When FePt$_2$Mn (space group No. 47) is calculated with PBEsol, the near-Fermi-level density of states (DOS, window half-width ≈ 0.4 eV) is 0.682 states/eV per atom and the largest local magnetic moment (spin contribution) is 3.396 μB. We ran r2SCAN+rVV10 on IrPt$_2$Ni$_5$Si$_8$ (space group No. 6) (-2.4% biaxial strain in the (001) plane) and found that its near-Fermi-level density of states (DOS, window half-width ≈ 0.4 eV) is 0.242 states/eV per atom, its energy difference ΔE with respect to the unstrained lattice is 18.80 meV atom⁻¹ and its direction-averaged in-plane stress σ$_{ip}$ (positive for tension) is -10.01 GPa. When Ag$_2$GeO$_3$ (silver metagermanate) (space group No. 36) is calculated with revTPSS (remark: doubtful), the near-Fermi-level density of states (DOS, window half-width ≈ 0.4 eV) is 0.063 states/eV per atom. When CuSn$_5$O$_6$ (space group No. 99) is calculated with BLYP (remark: doubtful), the near-Fermi-level density of states (DOS, window half-width ≈ 0.4 eV) is 0.142 states/eV per atom.